Computed values

monoclinic PS₃F in Pc, +3.6% isotropic strain within the (100) plane
functional: HSE06+D3
electron effective mass: 1.53 m_0

baddeleyite-type ScOF, -1% isotropic strain within the (001) plane
functional: LDA
electron effective mass: 2.32 m_0

orthorhombic CI₂Se₄ in Pna2₁, at 6 GPa
functional: r2SCAN+D3(BJ)
electron effective mass: 0.36 m_0

triclinic C₇H₅Br₂NO₂ in P-1
functional: PBEsol+D3
remark: doubtful
electron effective mass: 6.67 m_0

monoclinic Zn₃MgCd₂S₆ in Pm
functional: GLLB-SC
electron effective mass: 0.21 m_0

tetragonal ordered Si₀.₁₂₅Ge₀.₈₇₅ in P-4m2, at 3 GPa
functional: rSCAN
remark: doubtful
electron effective mass: 0.26 m_0

trigonal MnMgTeO₆ in P312
functional: r2SCAN
remark: not the ground state
electron effective mass: 1.01 m_0

orthorhombic Zn₅MgS₆ in C222
functional: PBEsol
electron effective mass: 0.18 m_0

rhombohedral HfCo₂NiO₆ in R3, +2.4% isotropic strain within the (0001) plane
functional: HSE06
electron effective mass: 1.37 m_0

orthorhombic PtGeO in Pca2₁
functional: PBEsol
electron effective mass: 0.28 m_0

monoclinic AuAg₂RbSe₂ in C2/m
functional: HSE06
electron effective mass: 0.38 m_0

RbAlSe2O8 in P-3m1, at 16 GPa
functional: r2SCAN
electron effective mass: 0.54 m_0